| formula | symmetry | system | theory | ¹⁷O isotropic hyperfine coupling constant [MHz] | axial component of the ¹⁷O hyperfine tensor, (A∥ − A_iso)/2 [MHz] | ¹⁷O nuclear quadrupole coupling e²Qq/h [MHz] | ηQ | Voronoi atomic spin population ρ [electrons] | p-projected spin magnetization within the atom's PAW sphere [electrons] |
|---|---|---|---|---|---|---|---|---|---|
| alpha-quartz SiO2 | P3221 | B on Si's site next to N on O's site, charge +1, spin 1/2, about C1 symmetry, nucleus: O with 2 Si at 1.59 to 1.62 Å, 3.57 Å from the atom with the most spin | DFT-HSE06 | -2.23 | -3.15 | -5.31 | 0.33 | 0.015 | 0.014 |